DFT results

formula & system & method & d$_{TS}$(C-H), breaking bond [angstrom] & abs(ν$_{imag}$) at the TS, rigid slab [cm-1] & net adsorbate charge at the transition state from Bader analysis [e] & zero-point vibrational energy correction to the forward reaction barrier [eV] \\
\hline
reaction Ru(hfac)2(CO)2* → Ru(CF3C(O)CC(CF3)O)(hfac)(CO)2* + H* on Ru(0001) & hfac: hexafluoroacetylacetonate & rev-vdW-DF2 & 1.62 & 985 & -1.99 & -0.19 \\